First-principles data

Calculations on the bond scission of adsorbed CH3NH2 that gives CH3NH* and H* on molybdenum (321) with harmonic transition-state theory on optB88-vdW//rev-vdW-DF2 (remark: the same calculation in rev-vdW-DF2 missed its lab check on barriers) yield a base-10 logarithm of the forward reaction rate constant in s⁻¹ at 200 °C of 7.0, a base-10 logarithm of the forward reaction rate constant in s⁻¹ at 300 °C of 8.0, a base-10 logarithm of the forward reaction rate constant in s⁻¹ at 400 °C of 8.7, a log10 of the reverse rate coefficient in s⁻¹ per surface site at 300 °C, for unit coverages of the reacting species of -3.8 and a log10 of the reactive sticking coefficient at 300 °C of 0.0.

Calculations on dissociation of adsorbed N2H4 into 2 adsorbed NH2 on Ru(0001) at an O precoverage of 11.8 nm⁻² (1.02 nm² cell) with harmonic transition-state theory on r²SCAN+rVV10//rev-vdW-DF2 (remark: the same calculation in rev-vdW-DF2 missed its lab check on clean surfaces' barriers; the layer rearranges into a higher form than its reference, and a lower one may exist) yield a base-10 logarithm of the forward reaction rate constant in s⁻¹ at 200 °C of 2.9, a base-10 logarithm of the forward reaction rate constant in s⁻¹ at 300 °C of 4.6, a base-10 logarithm of the forward reaction rate constant in s⁻¹ at 400 °C of 5.8 and a log10 of the reverse rate coefficient in s⁻¹ per surface site at 300 °C, for unit coverages of the reacting species of -4.1.

With harmonic transition-state theory on r²SCAN+rVV10//rev-vdW-DF2, we obtain for the reaction Al(EtCp)Cl2* → AlCl2* + (EtCp)* on Al/Co-terminated CoAl(110) (remark: the same calculation in rev-vdW-DF2 missed its lab check on barriers; the energy of spin polarization is rev-vdW-DF2's; the program warned about an electronic state; the slab's lower magnetic state isn't used) a base-10 logarithm of the forward reaction rate constant in s⁻¹ at 200 °C of 6.1, a base-10 logarithm of the forward reaction rate constant in s⁻¹ at 300 °C of 7.4, a base-10 logarithm of the forward reaction rate constant in s⁻¹ at 400 °C of 8.3, a log10 of the reverse rate coefficient in s⁻¹ per surface site at 300 °C, for unit coverages of the reacting species of 9.6 and a log10 of the reactive sticking coefficient at 300 °C of 0.0.

Calculations on CCHCHCHC* → CHCHCHC* + C* on the Si/Ti-terminated C54-TiSi2(131) surface (a < b < c) with harmonic transition-state theory on rev-vdW-DF2 (remark: this method missed its lab check on barriers) yield a base-10 logarithm of the forward reaction rate constant in s⁻¹ at 200 °C of -4.6, a base-10 logarithm of the forward reaction rate constant in s⁻¹ at 300 °C of -1.5 and a base-10 logarithm of the forward reaction rate constant in s⁻¹ at 400 °C of 0.7.

With harmonic transition-state theory on RPBE//rev-vdW-DF2, we obtain for the reaction Al(CH3CH(CH2)CH3)2* + Ti(N(CH3)2)2Cl2* → Al(CH3CH(CH2)CH3)2Cl* + Ti(N(CH3)2)2Cl* on Al-terminated γ-TiAl(110) a log₁₀(k_1/s⁻¹), forward step, per site with θ = 1 for each adsorbed reactant, T = 200 °C of 6.4, a log₁₀(k_1/s⁻¹), forward step, per site with θ = 1 for each adsorbed reactant, T = 300 °C of 7.6, a log₁₀(k_1/s⁻¹), forward step, per site with θ = 1 for each adsorbed reactant, T = 400 °C of 8.5 and a log10 of the reverse rate coefficient in s⁻¹ per surface site at 300 °C, for unit coverages of the reacting species of 5.5.

With harmonic transition-state theory on RPBE//rev-vdW-DF2, we obtain for MoO2Br2(ads) → MoOBr2(ads) + O(ads) on hexagonal MoSi2(10-11) (Si termination) a base-10 logarithm of the forward reaction rate constant in s⁻¹ at 200 °C of 6.1, a base-10 logarithm of the forward reaction rate constant in s⁻¹ at 300 °C of 7.4, a base-10 logarithm of the forward reaction rate constant in s⁻¹ at 400 °C of 8.2, a log10 of the reverse rate coefficient in s⁻¹ per surface site at 300 °C, for unit coverages of the reacting species of 2.5 and a log10 of the reactive sticking coefficient at 300 °C of 0.0.

With harmonic transition-state theory on r²SCAN+rVV10//rev-vdW-DF2, we obtain for AlH(CH3)2Cl* → Al(CH3)2Cl* + H* on Al/Ir-terminated IrAl(110) (remark: the same calculation in rev-vdW-DF2 missed its lab check on barriers; a bond is so stretched that an adsorbate may be little more than its pieces) a base-10 logarithm of the forward reaction rate constant in s⁻¹ at 200 °C of 12.2, a base-10 logarithm of the forward reaction rate constant in s⁻¹ at 300 °C of 12.4 and a base-10 logarithm of the forward reaction rate constant in s⁻¹ at 400 °C of 12.6.

Calculations on the reaction MoCpN* → Mo(Cp)* + N* on Mo/N-terminated β-Mo2N(001) with harmonic transition-state theory on r²SCAN+rVV10//rev-vdW-DF2 (remark: the same calculation in rev-vdW-DF2 missed its lab check on barriers) yield a base-10 logarithm of the forward reaction rate constant in s⁻¹ at 200 °C of 7.2, a base-10 logarithm of the forward reaction rate constant in s⁻¹ at 300 °C of 8.3, a base-10 logarithm of the forward reaction rate constant in s⁻¹ at 400 °C of 9.0 and a log10 of the reverse rate coefficient in s⁻¹ per surface site at 300 °C, for unit coverages of the reacting species of 8.8.

Calculations on C2H6_ads → C2H5_ads + H_ads on silicon-terminated CoSi2(111) with harmonic transition-state theory on optB88-vdW//rev-vdW-DF2 (remark: the same calculation in rev-vdW-DF2 missed its lab check on barriers) yield a base-10 logarithm of the forward reaction rate constant in s⁻¹ at 200 °C of -1.4, a base-10 logarithm of the forward reaction rate constant in s⁻¹ at 300 °C of 0.8, a base-10 logarithm of the forward reaction rate constant in s⁻¹ at 400 °C of 2.3, a log10 of the reverse rate coefficient in s⁻¹ per surface site at 300 °C, for unit coverages of the reacting species of 1.3 and a log10 of the reactive sticking coefficient at 300 °C of -11.0.

With harmonic transition-state theory on optB88-vdW//rev-vdW-DF2, we obtain for acac ligand loss from Al(acac)* to give Al* + acac* on Rh(111) (acac: acetylacetonate) (remark: the same calculation in rev-vdW-DF2 missed its lab check on barriers) a base-10 logarithm of the forward reaction rate constant in s⁻¹ at 200 °C of -7.0, a base-10 logarithm of the forward reaction rate constant in s⁻¹ at 300 °C of -3.8, a base-10 logarithm of the forward reaction rate constant in s⁻¹ at 400 °C of -1.6 and a log10 of the reverse rate coefficient in s⁻¹ per surface site at 300 °C, for unit coverages of the reacting species of 9.8.

Calculations on the elementary step cyclo[CH2CH2CH2CH2CH2]_ads → cyclo[CH2CH2CH2CH2CH]_ads + H_ads at the Si-terminated NiSi2(111) surface with harmonic transition-state theory on r²SCAN+rVV10//rev-vdW-DF2 (remark: the same calculation in rev-vdW-DF2 missed its lab check on barriers) yield a base-10 logarithm of the forward reaction rate constant in s⁻¹ at 200 °C of -1.3, a base-10 logarithm of the forward reaction rate constant in s⁻¹ at 300 °C of 0.9, a base-10 logarithm of the forward reaction rate constant in s⁻¹ at 400 °C of 2.5, a log10 of the reverse rate coefficient in s⁻¹ per surface site at 300 °C, for unit coverages of the reacting species of -4.2 and a log10 of the reactive sticking coefficient at 300 °C of -11.6.

With harmonic transition-state theory on r²SCAN+rVV10//rev-vdW-DF2, we obtain for bond scission in CH2C* to give CH2* and a carbon adatom on the Si-terminated IrSi(011) facet (axes ordered b < a < c) (remark: the same calculation in rev-vdW-DF2 missed its lab check on barriers; the barrier may be too low, as DFT didn't follow the whole path) a base-10 logarithm of the forward reaction rate constant in s⁻¹ at 200 °C of -7.9, a base-10 logarithm of the forward reaction rate constant in s⁻¹ at 300 °C of -4.2, a base-10 logarithm of the forward reaction rate constant in s⁻¹ at 400 °C of -1.6 and a log10 of the reverse rate coefficient in s⁻¹ per surface site at 300 °C, for unit coverages of the reacting species of 2.6.